Compound  Symmetry  System  Theory  Remark  Result
reaction Rh(cod)(Cp)* + O* → Rh(cod)* + cyclo[CH(O)CHCHCHCH]* on Rh(111) precovered with 7.6 O per nm²  -  1.57 nm² cell, cod: 1,5-cyclooctadiene  harmonic transition-state theory on rev-vdW-DF2  this method missed its lab check on clean surfaces' barriers; the layer rearranges into a higher form than its reference, and a lower one may exist; the layer has a lower arrangement that the search missed; the barrier may be too high, as the path starts above the reactants' lowest state; the search may have missed a lower arrangement of the layer; the barrier may be too low, as DFT didn't follow the whole path; the path may rise further; only an estimate, as no saddle converged; may be too fast, as any rise to the separated fragments isn't counted  log10 of the forward rate constant in s⁻¹ (200 °C, per site at unit coverages) -7.6; log10 of the forward rate constant in s⁻¹ (300 °C, per site at unit coverages) -4.2; log10 of the forward rate constant in s⁻¹ (400 °C, per site at unit coverages) -1.8
β-Ga2O3  C2/m  vacancy of Ga, on the Ga site with 4 O neighbours at a mean 1.84 Å, net spin 1 μB at charge 0 and 2 μB at charge -1, in a metastable form at charge 0  HISS  one charge is never the lowest (negative U); may be a broken-symmetry spin state; the carrier's state changes on the way, so the curve is extrapolated; from an extrapolated curve; such barriers missed their lab check, and real ones can be far lower  classical capture barrier from the configuration-coordinate curves (electron capture at charge 0) 0.60 eV
4H-CSi  -  (P$_{Si}$–Be$_{Si}$) defect complex, 4H polytype, charge 0, C1 symmetry, local vibrational mode: the 3rd highest of 3, mainly a stretch of C-Be, in a phonon gap  HSE06 at r2SCAN's lattice  its lab check passed, but had no case like this  harmonic wavenumber 689 cm-1
tetragonal SrTiO3  I4/mcm  La on Sr's site next to a vacancy of O, charge +3, on the O site with 2 Ti at 1.96 Å and 4 Sr at 2.67 to 2.85 Å, atom: Ti with 5 O at 1.78 to 1.95 Å, 2.1 Å from the defect  PBEsol ΔSCF on r2SCAN geometries  such values missed their lab check, which had only other elements  core-level Ti 2p binding-energy shift (relative to the perfect crystal) -0.21 eV
SiH$_{3}$CH$_{3}$* → SiH$_{2}$CH$_{3}$* + H* on the Si-terminated NbSi$_{2}$(10$\bar{1}$2) surface with 7.8 CH$_{3}$/nm² preadsorbed  -  surface cell area 1.53 nm²  harmonic transition-state theory on r2SCAN+rVV10//rev-vdW-DF2  the same calculation in rev-vdW-DF2 missed its lab check on clean surfaces' barriers; the barrier may be far too high, as the path may not begin at the reactant's lowest pose; the surface itself rearranges; the layer rearranges into a higher form than its reference, and a lower one may exist; may include a further rebuilding of the surface; any barrier to entering the layer is left out  log10 of the reaction probability per collision from the gas (300 °C, if the layer doesn't block it) -4.5
unmodified silver (111)  -  ordered monolayer of the phosphonic acid C6H2F5O3P (R-PO(OH)2 → RPO3H* + ½ H2, R = pentafluorophenyl), 3.47 molecules/nm², 2 per cell  rev-vdW-DF2  this kind of calculation missed its lab check  monolayer thickness (from the uncoated surface's top atom to the molecules', not counting H) 7.7 Å
SnS2  P-3m1  1T polytype, in tension along [0001], other stresses relaxed  r2SCAN+rVV10  -  strain energy (at 10% tensile strain) 11.8 meV/atom; strain energy (at 11.2% tensile strain) 14.1 meV/atom; strain energy (at 12.5% tensile strain) 16.3 meV/atom; strain energy (at 15% tensile strain) 20.7 meV/atom; strain energy (at 17.5% tensile strain) 25.0 meV/atom
gaseous SiCl3(hmds)⁺  -  doublet, cation of: (bis(trimethylsilyl)amino)trichlorosilane  ωB97X-D3(BJ)  -  zero-point energy 6.461 eV
formation of C$_{2}$H$_{5}$* and I* from CH$_{3}$CH$_{2}$I* on the Mo(110) slab with Cp preadsorbed at a surface density of 2.3 nm⁻²  -  surface cell area 1.75 nm²  harmonic transition-state theory on RPBE//rev-vdW-DF2  -  log10 of the forward rate constant in s⁻¹ (200 °C) 8.4; log10 of the forward rate constant in s⁻¹ (300 °C) 9.2; log10 of the forward rate constant in s⁻¹ (400 °C) 9.8; log10 of the backward rate constant in s⁻¹ (300 °C, per site at unit coverages) -2.4
clean (100) surface of MgO  -  reaction AlMe3 → AlMe2* + Me* (dissociative adsorption), 1.41 nm² surface cell  transition-state theory on RPBE//r2SCAN+rVV10  r2SCAN+rVV10 missed its lab check on barriers  log10 of the rate constant of crossing the barrier in s⁻¹ (from the adsorbed state, 100 °C) -12.8; log10 of the rate constant of crossing the barrier in s⁻¹ (from the adsorbed state, 200 °C) -7.3; log10 of the rate constant of crossing the barrier in s⁻¹ (from the adsorbed state, 300 °C) -3.6; log10 of the rate constant of crossing the barrier in s⁻¹ (from the adsorbed state, 400 °C) -1.1
Hf(MeCp)2Me(OMe) adsorbed on amorphous SiO2 with 4.1 Si-CH3 per nm²  -  coverage 0.69 per nm², intact  r2SCAN+rVV10  one small patch, and a learned potential made the glass  vacuum level shift on adsorption 0.19 eV
free-standing MoSi$_{2}$N$_{4}$ monolayer with C on an outer N site  -  -  r2SCAN+rVV10  -  most stable charge with Fermi level in mid gap -1 e